Computed values

Crystal	Space group	Functional	Result
Pt₂CuIn	No. 123	DFT (r2SCAN)	unscreened plasma frequency 5.2 eV; root-mean-square Fermi velocity 0.79 ×10⁶ m/s; density of states at the Fermi level for both spins 0.25 per eV per atom; λ_e-ph 0.16; transport e-ph coupling strength (λ_tr) 0.17; phonon energy ħω where cumulative λ_tr(ω) reaches λ_tr/2 11 meV
alpha-WC	-	PBEsol + SOC	unscreened plasma frequency 3.0 eV; root-mean-square Fermi velocity 0.49 ×10⁶ m/s; Allen–Dynes logarithmically averaged phonon energy 42 meV; root-mean-square phonon energy ħω_2 weighted by electron–phonon coupling 59 meV; electron-phonon coupling constant λ times mean square phonon energy 530 meV²; phonon energy at which the cumulative electron-phonon coupling λ(ω) reaches half its total 67 meV
La₂Ni₂In	No. 127	DFT (r2SCAN)	unscreened plasma frequency 3.7 eV; root-mean-square Fermi velocity 0.41 ×10⁶ m/s; Allen–Dynes logarithmically averaged phonon energy 8.6 meV; root-mean-square phonon energy ħω_2 weighted by electron–phonon coupling 10 meV; electron-phonon coupling constant λ times mean square phonon energy 73 meV²; phonon energy at which the cumulative electron-phonon coupling λ(ω) reaches half its total 8.4 meV
PrCu4Al8	I4/mmm	DFT (r2SCAN)	plasma energy ħω_p along a 4.4 eV; plasma energy along the c axis 4.7 eV
MgRh₄Zn₂Si	No. 123	DFT (r2SCAN)	unscreened plasma frequency 5.7 eV; root-mean-square Fermi velocity 0.78 ×10⁶ m/s; Allen–Dynes logarithmically averaged phonon energy 19 meV; root-mean-square phonon energy ħω_2 weighted by electron–phonon coupling 23 meV; electron-phonon coupling constant λ times mean square phonon energy 65 meV²; phonon energy at which the cumulative electron-phonon coupling λ(ω) reaches half its total 18 meV
Hf5ZnSb3	P63/mcm	PBEsol + SOC	plasma energy ħω_p along a 2.0 eV; plasma energy along the c axis 2.5 eV
Sb2Te	Cmcm	PBEsol + SOC	unscreened plasma frequency 7.4 eV; root-mean-square Fermi velocity 1.05 ×10⁶ m/s; Allen–Dynes logarithmically averaged phonon energy 8.3 meV; root-mean-square phonon energy ħω_2 weighted by electron–phonon coupling 10 meV; electron-phonon coupling constant λ times mean square phonon energy 88 meV²; phonon energy at which the cumulative electron-phonon coupling λ(ω) reaches half its total 10 meV
Pt₅InAs	No. 123	PBEsol + SOC	unscreened plasma frequency 2.8 eV; root-mean-square Fermi velocity 0.63 ×10⁶ m/s; Allen–Dynes logarithmically averaged phonon energy 11 meV; root-mean-square phonon energy ħω_2 weighted by electron–phonon coupling 13 meV; electron-phonon coupling constant λ times mean square phonon energy 19 meV²; phonon energy at which the cumulative electron-phonon coupling λ(ω) reaches half its total 11 meV
Hf₂Ga	No. 140	PBEsol + SOC	unscreened plasma frequency 4.1 eV; root-mean-square Fermi velocity 0.38 ×10⁶ m/s; Allen–Dynes logarithmically averaged phonon energy 12 meV; root-mean-square phonon energy ħω_2 weighted by electron–phonon coupling 14 meV; electron-phonon coupling constant λ times mean square phonon energy 99 meV²; phonon energy at which the cumulative electron-phonon coupling λ(ω) reaches half its total 11 meV
YPd2Al	P63/mmc	DFT (r2SCAN)	unscreened plasma frequency 5.2 eV; root-mean-square Fermi velocity 0.57 ×10⁶ m/s; density of states at the Fermi level for both spins 0.60 per eV per atom; λ_e-ph 0.38; transport e-ph coupling strength (λ_tr) 0.40; phonon energy ħω where cumulative λ_tr(ω) reaches λ_tr/2 15 meV
ScHfN₂	No. 123	PBEsol + SOC	unscreened plasma frequency 6.8 eV; root-mean-square Fermi velocity 0.98 ×10⁶ m/s; density of states at the Fermi level for both spins 0.21 per eV per atom; λ_e-ph 0.39; transport e-ph coupling strength (λ_tr) 0.49; phonon energy ħω where cumulative λ_tr(ω) reaches λ_tr/2 39 meV
AlB2-type HfB₂	No. 191	PBEsol + SOC	unscreened plasma frequency 4.5 eV; root-mean-square Fermi velocity 0.93 ×10⁶ m/s; density of states at the Fermi level for both spins 0.09 per eV per atom; λ_e-ph 0.12; transport e-ph coupling strength (λ_tr) 0.13; phonon energy ħω where cumulative λ_tr(ω) reaches λ_tr/2 26 meV
MgMnGe	No. 129	DFT (PBEsol)	plasma frequency per spin channel 1.4 eV; density of states at the Fermi level per spin 0.35 per eV per atom; electron–phonon coupling constant λ for each spin channel 0.33; transport e-ph coupling strength for each spin direction 0.33
ordered Hf₀.₅Ti₀.₅B₂	No. 191	DFT (r2SCAN)	unscreened plasma frequency 4.2 eV; root-mean-square Fermi velocity 0.74 ×10⁶ m/s; density of states at the Fermi level for both spins 0.11 per eV per atom; λ_e-ph 0.12; transport e-ph coupling strength (λ_tr) 0.13; phonon energy ħω where cumulative λ_tr(ω) reaches λ_tr/2 40 meV
Ca₃Pd₂Ga₂	No. 57	DFT (PBEsol)	unscreened plasma frequency 2.3 eV; root-mean-square Fermi velocity 0.31 ×10⁶ m/s; density of states at the Fermi level for both spins 0.44 per eV per atom; λ_e-ph 0.26; transport e-ph coupling strength (λ_tr) 0.26; phonon energy ħω where cumulative λ_tr(ω) reaches λ_tr/2 12 meV
Sc₃NiZn₂	No. 123	DFT (r2SCAN)	unscreened plasma frequency 4.8 eV; root-mean-square Fermi velocity 0.48 ×10⁶ m/s; density of states at the Fermi level for both spins 0.68 per eV per atom; λ_e-ph 0.47; transport e-ph coupling strength (λ_tr) 0.54; phonon energy ħω where cumulative λ_tr(ω) reaches λ_tr/2 10 meV